Simulation summary

According to PBEsol, the Mg2SnSiN4(100) surface (I-4, no. 82) (4.7-Å-thick slab) has a surface energy of 1.6 J/m2.

According to rev-vdW-DF2, the monoclinic NbTe2(010) surface (7.2-Å-thick slab) (remark: doubtful: it includes the strain energy of another functional's geometry) has a surface energy of 0.7 J/m2.

At the PET-OMat-S (machine-learned potential) level, the WCu5(10-10) surface (P6_322, no. 182) (11.7-Å-thick slab) shows a surface energy of 2.1 J/m2.

According to PBEsol, the (100) surface of RuS2 (Pnnm) (6.8 Å film) has a surface energy of 2.0 J/m2.

According to PBE, the AlBN2(11-20) surface (P3m1, no. 156) (5.7-Å-thick slab) has a surface energy of 0.0 J/m2.

According to PBEsol, the Pt3Pd2(10-11) surface (R-3m, no. 166) (4.8-Å-thick slab) has a surface energy of 2.1 J/m2.

At the PBE level, the HgZnSe2(10-10) surface (P6_3mc, no. 186) (7.3-Å-thick slab) shows a surface energy of 0.2 J/m2.

At the PET-MAD-S 1.6 (machine-learned potential) level, the wurtzite AlP(10-10) surface (P6_3mc, no. 186) (13.4-Å-thick slab) shows a surface energy of 0.9 J/m2.

According to SevenNet-0 (machine-learned potential), the Ga3AlP3As(11-20) surface (R3m, no. 160) (3.9-Å-thick slab) has a surface energy of 0.6 J/m2.